DFT results

LAK on r²SCAN geometries run on gallium zinc oxide (amorphous, 2 Ga per 1 Zn), O atom (bonded to 2 Ga and 1 Zn at 1.86 to 1.97 Å), defect-free, melt-quenched sample 3 (remark: such values missed their lab check; a learned potential made the glass) finished: quadrupole coupling C_Q of ¹⁷O = -4.54 MHz
ωB97X-D3(BJ) run on the reactant complex of the gas-phase abstraction Hf(CH3O)4 + Br → Hf(CH3O)3(HCHO) + HBr, doublet finished: C-H distance (bond that the reaction breaks) = 1.11 Å, C-H Mayer bond order (bond that the reaction breaks) = 0.97, Br-H distance (bond that the reaction forms) = 3.36 Å, Br-H Mayer bond order (bond that the reaction forms) = 0.00